r2SCAN+rVV10 gives the reaction Si2H6(g) + H* → SiH3* + SiH4(g) (exchange with a surface group; the molecule's Si atom gives one of its own H atoms to the leaving group, and takes the surface's) at a surface Si atom on H-covered Si(001)-2×1, strained by −1.5% in its plane (2.29 nm² cell) a d(Si–Si) at the TS (bond formed) of 3.08 Å, a TS bond distance Si-H, shorter of the two bonds formed in the reaction of 1.57 Å, a distance between Si and H at the transition state, the longer of two bonds the reaction forms of 2.25 Å, a transition-state interatomic distance of the Si–Si bond broken in the reaction of 2.59 Å, a R(Si-H) in the transition-state geometry, shorter of the two bonds broken of 1.51 Å and a R(Si-H) in the transition-state geometry, longer of the two bonds broken of 1.81 Å.
r2SCAN+rVV10 gives the reaction SiH2(g) + H* → SiH3* (insertion in a surface bond) at a surface Si atom at a step's edge on H-covered 4H-SiC(000-1) surface with steps one bilayer high (2.62 nm² supercell) a d(Si–Si) at the TS (bond formed) of 2.43 Å, a transition-state interatomic distance of the Si–H bond made in the reaction of 1.58 Å, a d(Si–H) at the TS (bond cleaved) of 1.92 Å and a lower bound on ν_imag at the transition state of 479 cm^-1.